Compound & Case & Functional & Remark & Result \\
\hline
non-crystalline InGaZnO$_4$ formed by cooling at 270 kelvin per picosecond & O atom (neighbours In at 2.06 Å (which has 5 O), In at 2.06 Å (5 O), In at 2.10 Å (5 O); 3.3 Å from the defect) at an O vacancy (charge 0; the missing O was bonded to 2 In and 1 Ga; nearest metals Ga at 1.6 Å, In at 1.7 Å, In at 2.5 Å, In at 3.5 Å and In at 3.5 Å), 1 eV broadening, energy scale calibrated to ZnO's measured peak & r²SCAN with half a core hole & such values missed their lab check; a learned potential made the glass & onset of the O K-edge absorption (where the cross-section reaches 0.25 Mb) 531.04 eV; centroid of the O K-edge absorption (over 528 to 548 eV) 538.79 eV; peak energy of the O K-edge absorption (1st of 4 peaks) 532.5 eV; peak energy of the O K-edge absorption (2nd of 4 peaks) 536.3 eV; peak energy of the O K-edge absorption (3rd of 4 peaks) 538.2 eV; peak energy of the O K-edge absorption (4th of 4 peaks) 544.2 eV \\
amorphous In-Zn-O with In:Zn = 1:3 & O atom (of a hydroxyl; neighbours Zn at 1.97 Å (which has 5 O), In at 2.10 Å (6 O); H at 1.011 Å; 1.01 Å from the defect) at interstitial H (charge +1; as a hydroxyl; nearest metals Zn at 2.3 Å, In at 2.5 Å, Zn at 2.7 Å, Zn at 2.7 Å and Zn at 2.8 Å), 1 eV broadening, energy scale calibrated to ZnO's measured peak & r²SCAN with a full core hole & such values missed their lab check; a learned potential made the glass; includes a lasting rearrangement of the glass & onset of the O K-edge absorption (where the cross-section reaches 0.25 Mb) 533.01 eV; centroid of the O K-edge absorption (over 528 to 548 eV) 539.53 eV; peak energy of the O K-edge absorption (the only peak) 539.3 eV \\
amorphous multicomponent oxide with In, Ga and Zn cations in a mole ratio of 4:2:3 & O atom (neighbours Ga at 1.86 Å (which has 4 O), Ga at 1.90 Å (4 O), In at 2.18 Å (5 O); 2.46 Å from the defect) at an O vacancy (charge 0; the missing O was bonded to 3 In; nearest metals In at 1.6 Å, In at 2.0 Å, In at 2.2 Å, Ga at 3.0 Å and Zn at 3.2 Å), 1 eV broadening, energy scale calibrated to ZnO's measured peak & r²SCAN with a full core hole & such values missed their lab check; a learned potential made the glass & onset of the O K-edge absorption (where the cross-section reaches 0.25 Mb) 532.35 eV; centroid of the O K-edge absorption (over 528 to 548 eV) 538.67 eV; peak energy of the O K-edge absorption (1st of 2 peaks) 536.2 eV; peak energy of the O K-edge absorption (2nd of 2 peaks) 538.0 eV \\
amorphous multicomponent oxide with In, Ga and Zn cations in a mole ratio of 2:1:1 & O atom (of a hydroxyl; neighbours In at 2.20 Å (which has 5 O), In at 2.27 Å (6 O), In at 2.42 Å (6 O); H at 0.970 Å; 0.97 Å from the defect) at interstitial H (charge +1; as a hydroxyl; nearest metals In at 2.6 Å, In at 2.7 Å, In at 2.7 Å, Zn at 2.8 Å and Ga at 3.2 Å), 1 eV broadening, energy scale calibrated to ZnO's measured peak & r²SCAN with half a core hole & such values missed their lab check; a learned potential made the glass & onset of the O K-edge absorption (where the cross-section reaches 0.25 Mb) 533.14 eV; centroid of the O K-edge absorption (over 528 to 548 eV) 539.83 eV; peak energy of the O K-edge absorption (1st of 4 peaks) 535.1 eV; peak energy of the O K-edge absorption (2nd of 4 peaks) 537.6 eV; peak energy of the O K-edge absorption (3rd of 4 peaks) 539.4 eV; peak energy of the O K-edge absorption (4th of 4 peaks) 544.3 eV \\